At the Boltzmann equation in the hybrid HSE06, with Si's mass set to 72.6 level, Ni2SiO4 (space group Fd-3m) (temperature: 300, mass of: Si, mass: 72.6) (remark: without scattering by spins) shows a mean lattice thermal conductivity at 300 K by the Boltzmann equation in HSE06, with one element's mass changed of 27.52 W/(m K), a lattice thermal conductivity in its best direction at 300 K by the Boltzmann equation in HSE06, with one element's mass changed of 27.52 W/(m K), a lattice thermal conductivity in its worst direction at 300 K by the Boltzmann equation in HSE06, with one element's mass changed of 27.52 W/(m K), a ratio of the best direction's lattice thermal conductivity to the worst's at 300 K by the Boltzmann equation in HSE06, with one element's mass changed of 1.00, a mean lattice thermal conductivity with one isotope of each element at 300 K by the Boltzmann equation in HSE06, with one element's mass changed of 28.10 W/(m K) and a lattice thermal conductivity along a at 300 K by the Boltzmann equation in HSE06, with one element's mass changed of 27.52 W/(m K).
When LuRhO3 (Pnma) is measured, the band gap is 2.2 eV (perovskite, approximate). At the hybrid DFT (HSE06) level, LuRhO3 (space group Pnma) shows a calculated band gap of 2.78 eV.
According to r2SCAN+rVV10, Rb2TcCl6 (space group Fm-3m) has a volume of 26.7 Å³ per atom.
According to DFT (r2SCAN), ZrPbO4 (space group P2/c) (temperature: 300) has a lattice thermal conductivity in its best direction at 300 K by the Boltzmann equation in r2SCAN of 10.36 W/(m K), a mean lattice thermal conductivity with one isotope of each element at 300 K by the Boltzmann equation in r2SCAN of 8.90 W/(m K), a share of the heat-carrying phonons' scattering that is by four-phonon collisions at 300 K by the Boltzmann equation in r2SCAN of 3.4 %, a free path beyond which half of the heat is carried at 300 K by the Boltzmann equation in r2SCAN of 45.7 nm, a lattice thermal conductivity along a at 300 K by the Boltzmann equation in r2SCAN of 9.62 W/(m K) and a lattice thermal conductivity along b at 300 K by the Boltzmann equation in r2SCAN of 6.82 W/(m K).
According to DFT (r2SCAN), a (1-11)-oriented Nb3Li4TeO12 surface (space group P1) (remark: perhaps lowered by a distortion) has a surface energy of 0.73 J/m².
According to r2SCAN+rVV10, ZrBaN2 (space group P4/nmm) has a volume of 18.1 Å³ per atom.
At the DFT (r2SCAN) level, Nb5Ge (space group Cmmm) shows a volume of 17.5 Å³ per atom.
According to hybrid DFT (HSE06), Hf3SiO8 (space group I-42m) has a volume of 10.6 Å³ per atom.
At the DFT (r2SCAN) level, Ta2Ge (space group I4/mcm) (no spin) shows a volume of 16.7 Å³ per atom.
At the Boltzmann equation in r2SCAN level, In2ZnCu2S5 (space group Cm) shows a share of the lattice thermal conductivity that is tunnelling between modes at 300 K by the Boltzmann equation in r2SCAN of 1.65 %, a ratio of the best direction's lattice thermal conductivity to the worst's at 300 K by the Boltzmann equation in r2SCAN of 1.17, a lattice thermal conductivity in its worst direction at 300 K by the Boltzmann equation in r2SCAN of 7.56 W/(m K), a mean width of the phonons, as a share of their frequency, at 300 K by the Boltzmann equation in r2SCAN of 2.14 % and a mean lattice thermal conductivity in r2SCAN at 300 K of 8.08 W/(m K).
At the DFT (r2SCAN) level, Mn2BaGe2 (space group I4/mmm) shows an energy of formation of -0.50 eV per atom.
According to DFT (r2SCAN), a (01-12)-oriented Cr3N2 surface (space group R-3c) has a surface energy of 1.67 J/m².